Compound; Space group; Method; Direct absorption onset at α = 1 μm⁻¹ [eV]; Theoretical energy difference ΔE (absorption onset minus band gap) [eV]; Direct absorption onset at α = 10 μm⁻¹ [eV]; Direct absorption coefficient at 589 nm [per μm]; Maximum theoretical PV efficiency for a 0.5-micrometer-thick absorber (direct absorption only) [%]
KZnFeF6; Imma, orthorhombic; r2SCAN+U shifted to the HSE06 gap; 4.78; 0.31; 6.04; 0.00; 0.0